With PET-OMAD-S (machine-learned potential), we obtain for the (11-20) face of hexagonal hafnium molybdenum nitride (HfMoN2) (P-6m2) (8.9 Å film) a surface formation energy of 1.66 J/m2.